LDA gives the (001) surface of Pd2Ni3 (C2/m) (10.9 Å film) a surface energy γ of 2.69 J m⁻².

PET-OMAD-S (machine-learned potential) predicts that the Al-Mo compound AlMo (Cmmm) has a formation energy of -0.12 eV per atom.

PBEsol predicts that the (110) surface plane of Hf-W-Fe compound HfWFe$_2$ (P4/mmm) (t$_{film}$ = 4.2 Å) (remark: doubtful) has a surface energy γ of 2.30 J m⁻².

PBEsol gives cadmium tin oxide (CdSnO$_3$) (R32) a crystal density of 7.150 g/cc, a nearest-neighbor distance averaged over all atoms of 2.115 Å, a lattice parameter a of 5.581 Å, a c lattice constant of 14.42 Å and an average distance between Cd and its 6 nearest neighbours of 2.331 Å. Measurements on CdSnO3 (perovskite type, Pnma) find a density of 7.615 g/cm³ (X-ray cell volume).